GeNi3Rh4 (I4/mmm) by r2SCAN → volume 13 Å³/atom